Compound & Symmetry & Case & Method & Remark & Surface energy γ [J/m²] \\
\hline
Cs4AuInSn3 & P1 & (010) surface & r2SCAN & - & 0.08 \\
NbMn2AlC2(0001) slab & P63/mmc & - & PBEsol & - & 2.17 \\
KBC2O6(101) slab & C2 & - & r2SCAN & - & 0.51 \\
KNiC13NF4(001) slab & P1 & - & r²SCAN+rVV10 & - & 0.17 \\
Nd2AlMoO6 & P21/c & (11-3) surface & r2SCAN & - & 1.50 \\
Co4Be3Ga2 & P4/mmm & (010) surface & r2SCAN & - & 1.31 \\
chromium disilicide (CrSi2) & I4/mmm & (001) slab, spin-restricted & PBEsol & - & 2.77 \\
Ag2GeS3(100) slab & Cmc21 & - & r2SCAN & - & 0.17 \\
Ti3Mn2FeN(110) slab & F-43m & - & r2SCAN & - & 2.37 \\
PbInTiS4 & Pnma & (100) surface & r2SCAN & - & 0.31 \\
dithorium triselenide (Th2Se3) & P-4m2 & (112) slab & r2SCAN & - & 0.75 \\
Sc6Ru8Ir8Si7(100) slab & Fm-3m & - & r2SCAN & - & 2.10 \\
TaRe4C5(011) slab & Amm2 & - & r2SCAN & - & 3.32 \\
Nb2V10Au3Hg(110) slab & Pmmm & - & PBEsol & - & 2.46 \\
TaMn(102) slab & P4/nmm & - & r2SCAN & - & 2.25 \\
BaNi6Cr6GeO18 & R-3 & (02-21) surface & r2SCAN & may be polar & 1.55 \\